Task: estimate the PBEsol result for rhombohedral ScAlO₃ (scandium orthoaluminate) in R32 (+2% uniaxial strain along [0001], other dimensions held).
Answer: strain energy per atom 3.629 meV per atom and uniaxial stress σ (positive in tension) 6.236 GPa